Simulation summary

- C5H6ClN3 [P2_1/c]: r2SCAN+rVV10 shortest H–N bond length 1.02 angstrom, shortest C–H bond length 1.08 angstrom, shortest C–N bond length 1.34 angstrom, minimum C–C interatomic distance 1.37 angstrom, shortest C–Cl bond length 1.74 angstrom
- SrSeBr [Cmce]: r2SCAN+rVV10 minimum Se–Se interatomic distance 2.75 angstrom, shortest Sr–Br bond length 3.05 angstrom